First-principles data

GaZn2 [I4/mmm], neutral N interstitial, 27-atom cell / DFT (LDA) / average DOS within approximately ±0.4 eV of the Fermi level 0.271 states/eV per atom
Hf3TiSe8 [P-3m1], neutral Se vacancy (site 3 of 4), 36-atom cell / rVV10 / average DOS within approximately ±0.4 eV of the Fermi level 0.329 states/eV per atom
ZnCuPtY3Mg3 [P3], neutral Y vacancy, 27-atom cell / OFR2 / average DOS within approximately ±0.4 eV of the Fermi level 0.773 states/eV per atom
Al3CuCoRh [C2], Ni replacing Rh, 1 in 4 / optB88-vdW / average DOS within approximately ±0.4 eV of the Fermi level 0.449 states/eV per atom
SnRhHf [P-62c] / DFT-PBEsol / average DOS within approximately ±0.4 eV of the Fermi level 0.364 states/eV per atom
PdPtLa2P2 [Amm2] / DFT-PBEsol / average DOS within approximately ±0.4 eV of the Fermi level 0.416 states/eV per atom
Ir3Ru3W2 [P-6m2], Mo replacing W (site 1 of 2), 1 in 6 / r²SCAN+rVV10 / average DOS within approximately ±0.4 eV of the Fermi level 0.525 states/eV per atom
ordered InP0.875As0.125 [Pmmm], neutral P vacancy (site 3 of 4), 32-atom cell / r²SCAN+SOC / average DOS within approximately ±0.4 eV of the Fermi level 0.323 states/eV per atom
Pt3Fe5 [Cmmm], Ga replacing Pt (next to 8 Fe and 4 Pt), 1 in 12 / DFT-r2SCAN / average DOS within approximately ±0.4 eV of the Fermi level 0.613 states/eV per atom / spin polarisation near the Fermi level -55.12 % / total spin magnetic moment of the cell 64.2 μB / largest local magnetic moment (spin contribution) 3.192 μB
Ba2Ti2O5 [P4/mmm], neutral Ba vacancy (8-fold site), 36-atom cell / DFT-PBEsol / average DOS within approximately ±0.4 eV of the Fermi level 0.383 states/eV per atom
Co4Ir2TaTi [Pmm2] / DFT-r2SCAN / average DOS within approximately ±0.4 eV of the Fermi level 0.854 states/eV per atom
orthorhombic IrV / HISS / average DOS within approximately ±0.4 eV of the Fermi level 0.127 states/eV per atom
Bi2AuZr6 [P31m], Sc replacing Zr (11-fold site), 1 in 18 / DFT-PBEsol / average DOS within approximately ±0.4 eV of the Fermi level 0.763 states/eV per atom
Ni6Sb [P4/mmm] / DFT (LDA) / average DOS within approximately ±0.4 eV of the Fermi level 1.343 states/eV per atom / spin polarisation near the Fermi level -38.55 % / largest local magnetic moment (spin contribution) 0.593 μB
ordered InAs0.4Sb0.6 [C2/m], neutral antisite Sb on the In sublattice (site 1 of 3), 30-atom cell / DFT (LDA) / average DOS within approximately ±0.4 eV of the Fermi level 0.505 states/eV per atom
PtV7 [Im-3m], Fe replacing Pt, 1 in 4 / DFT-r2SCAN (remark: doubtful: the average over energy may be far from the value at the Fermi level itself, and can even change the other way) / average DOS within approximately ±0.4 eV of the Fermi level 1.104 states/eV per atom